First-principles data

Task: estimate the r2SCAN on HSE06 geometries result for interstitial niobium (Nbᵢ) in Si (elemental silicon) (charge 0, spin 1/2, about C3v symmetry, nucleus: Nb with 10 Si at 2.45 to 2.81 Å, part of the defect and with the most spin) (remark: transition-metal guests' couplings missed their lab check; sensitive to the k-mesh; much of the isotropic part may be the PAW potential's error; the PAW potential put a test molecule's isotropic part far off; the orbital term is left out, and may be large; in a test radical the isotropic part was over 25% off the all-electron value).
Answer: isotropic part of the ⁹³Nb hyperfine tensor -66.6 MHz